Computed values

cubic ZrMnRh₂ (110) surface (Fm3̄m), 8.9 Å thick by PBEsol → mean nearest-neighbour distance 2.644 angstrom, slab thickness between the outermost nuclei 6.811 angstrom, shortest interatomic distance d_min 2.577 angstrom
Hf₂ZrIn₃, film with its surfaces parallel to the (010) planes, ~13 Å slab cut parallel to {110} of the tetragonal parent structure, with Sn occupying the outermost In sites by PBEsol → mean nearest-neighbour distance 3.082 angstrom, thickness t measured between outermost atomic centres 11.22 angstrom, substituent–host nearest-neighbor distance in the film 3.100 angstrom
trigonal NaPdO₆I (112̄0) surface (P312), 7.7 Å thick by r2SCAN → mean nearest-neighbour distance 1.914 angstrom, slab thickness between the outermost nuclei 7.357 angstrom, shortest interatomic distance d_min 1.780 angstrom
monoclinic TiRuO₄ (001) surface (P2₁/c), 7.3 Å thick by r2SCAN → mean nearest-neighbour distance 1.880 angstrom, slab thickness between the outermost nuclei 6.307 angstrom, shortest interatomic distance d_min 1.836 angstrom
trigonal RbLiRhF₆ (112̄0) surface (P312), 7.9 Å thick by r2SCAN → mean nearest-neighbour distance 1.953 angstrom, slab thickness between the outermost nuclei 7.293 angstrom, shortest interatomic distance d_min 1.713 angstrom
tetragonal K₂HgGeSe₄ (100) surface (I4̄2m), 7.9 Å thick by HSE06 → mean nearest-neighbour distance 2.625 angstrom, slab thickness between the outermost nuclei 6.924 angstrom, shortest interatomic distance d_min 2.357 angstrom
Ti4Fe (I4/m), (101) surface, 11.0 Å film by r2SCAN → mean nearest-neighbour distance 2.435 angstrom, slab thickness between the outermost nuclei 10.32 angstrom, shortest interatomic distance d_min 2.313 angstrom
cubic MnTe₂ (001) surface (Pa3̄), 12.6 Å thick by PBEsol → mean nearest-neighbour distance 2.567 angstrom, slab thickness between the outermost nuclei 11.54 angstrom, shortest interatomic distance d_min 2.540 angstrom
MnCo2Al (Fm-3m), (110) surface, 6.0 Å film by PBEsol → mean nearest-neighbour distance 2.391 angstrom, slab thickness between the outermost nuclei 4.158 angstrom, shortest interatomic distance d_min 2.349 angstrom
orthorhombic BaSn₂O₃ (001) surface (Imma), 10.3 Å thick by r2SCAN → mean nearest-neighbour distance 2.161 angstrom, slab thickness between the outermost nuclei 8.460 angstrom, shortest interatomic distance d_min 2.011 angstrom
monoclinic Zn₆S₅Te (100) surface (C2), 11.6 Å thick by HSE06 → mean nearest-neighbour distance 2.334 angstrom, slab thickness between the outermost nuclei 10.04 angstrom, shortest interatomic distance d_min 2.276 angstrom
LiSr2RuO6 (I4/m), (100) surface, 10.9 Å film by r2SCAN → mean nearest-neighbour distance 1.996 angstrom, slab thickness between the outermost nuclei 10.25 angstrom, shortest interatomic distance d_min 1.765 angstrom
Ta₄N₅, film with its surfaces parallel to the (100) planes, t ≈ 14 Å, outermost N atoms replaced with O by PBEsol → mean nearest-neighbour distance 2.060 angstrom, thickness t measured between outermost atomic centres 12.92 angstrom, substituent–host nearest-neighbor distance in the film 2.143 angstrom
cubic HfAu₂Zn (110) surface (Fm3̄m), 4.6 Å thick by r2SCAN → mean nearest-neighbour distance 2.757 angstrom, slab thickness between the outermost nuclei 2.817 angstrom, shortest interatomic distance d_min 2.707 angstrom
YNiIn (P-62m), (10-10) surface, 6.4 Å film by r2SCAN → mean nearest-neighbour distance 2.710 angstrom, slab thickness between the outermost nuclei 4.863 angstrom, shortest interatomic distance d_min 2.606 angstrom
orthorhombic Sc₃Ga₂N₅ (010) surface (Immm), 8.9 Å thick by HSE06 → mean nearest-neighbour distance 2.138 angstrom, slab thickness between the outermost nuclei 6.728 angstrom, shortest interatomic distance d_min 2.100 angstrom
Ti₄AlSb, film with its surfaces parallel to the (110) planes, thickness t ≈ 10 Å (ordered-cell indices), Ta substitution at the outermost Ti sites by PBEsol → mean nearest-neighbour distance 2.710 angstrom, thickness t measured between outermost atomic centres 8.697 angstrom, substituent–host nearest-neighbor distance in the film 2.615 angstrom
SnGe2SeTe2 (Cm), (010) surface, 8.3 Å film by PBEsol → mean nearest-neighbour distance 2.767 angstrom, slab thickness between the outermost nuclei 6.671 angstrom, shortest interatomic distance d_min 2.629 angstrom
tetragonal TaWAu (100) surface (P4/nmm), 8.2 Å thick by r2SCAN → mean nearest-neighbour distance 2.719 angstrom, slab thickness between the outermost nuclei 6.988 angstrom, shortest interatomic distance d_min 2.637 angstrom
trigonal In₂GaN₃ (112̄0) surface (P3̄m1), 9.6 Å thick by r2SCAN → mean nearest-neighbour distance 2.084 angstrom, slab thickness between the outermost nuclei 8.385 angstrom, shortest interatomic distance d_min 1.901 angstrom
monoclinic Ba₂Pt₂In (010) surface (C2/c), 9.3 Å thick by r2SCAN → mean nearest-neighbour distance 2.839 angstrom, slab thickness between the outermost nuclei 8.206 angstrom, shortest interatomic distance d_min 2.631 angstrom
RuFeIr4 (Pmmm), (110) surface, 4.4 Å film by PBEsol → mean nearest-neighbour distance 2.558 angstrom, slab thickness between the outermost nuclei 2.094 angstrom, shortest interatomic distance d_min 2.515 angstrom
tetragonal BaFe₂Se₄ (101) surface (I4/m), 4.3 Å thick by r2SCAN (remark: not the ground state; doubtful) → mean nearest-neighbour distance 2.349 angstrom, slab thickness between the outermost nuclei 2.949 angstrom, shortest interatomic distance d_min 2.183 angstrom
cubic K₂NiF₆ (110) surface (Fm3̄m), 8.6 Å thick by HSE06 → mean nearest-neighbour distance 1.995 angstrom, slab thickness between the outermost nuclei 8.086 angstrom, shortest interatomic distance d_min 1.757 angstrom